We ran RPBE on the (041) surface of Mg2NiB6 (Pbam) and found that its adsorption energy of C by RPBE is 1.11 eV. We ran r2SCAN on YCoAl (Imma) (remark: the magnetic order is undecided) and found that its magnetic moment is 0.00 μB per atom.